diamond cubic Si [Fd-3m, No. 227], pair made of substitutional Ag and interstitial H, charge +1, spin 1/2, about C1 symmetry, nucleus: Si with 4 Si at 2.33 to 2.36 Å, 6.14 Å from the atom with the most spin by PBEsol on HSE06 geometries (remark: the isotropic part lacks core polarization) -> A_iso(²⁹Si) -6.89 MHz, ²⁹Si anisotropic hyperfine parameter b (with A∥ = a + 2b) -3.86 MHz
4H-SiC [P63mc, No. 186], pair made of F at the C position and a vacancy on the Si sublattice, 4H polytype, charge +1, spin 1, on the hexagonal site of Si and the quasi-cubic site of C, about Cs symmetry, nucleus: Si with 4 C at 1.83 to 1.90 Å, 1.83 Å from the atom with the most spin, mean of 2 alike, the higher in isotropic coupling's size of 2 such by hybrid DFT (HSE06) (remark: the isotropic part lacks core polarization) -> A_iso(²⁹Si) 11.3 MHz, ²⁹Si anisotropic hyperfine parameter b (with A∥ = a + 2b) -0.47 MHz